DFT results

With r2SCAN with HSE06 band edges, we obtain for Ti₃Nb in contact with a-SiO₂ (remark: a learned potential made the glass; doubtful) a Schottky barrier Φ_p of 5.378 eV. Calculations on crystalline TaW in contact with a-HfO₂ with r2SCAN with HSE06 band edges (remark: a learned potential made the glass; doubtful) yield a Schottky barrier Φ_p of 3.972 eV. With r2SCAN+rVV10 with HSE06 band edges, we obtain for P63/mmc C(0001) on R-3m Bi2Se3(0001) (remark: this method failed a lab check: a barrier's change between two metals on one substrate) a Schottky barrier Φ_p of 0.93 eV. With r2SCAN with HSE06 band edges, we obtain for Ni₃Hf in contact with a-SiO₂ (remark: a learned potential made the glass; doubtful) a Schottky barrier Φ_p of 5.057 eV.